Calculated properties

crystal  space group  theory  theoretical bandgap [eV]
Cu3Cs6Cl10  No. 5  r²SCAN+rVV10  0.00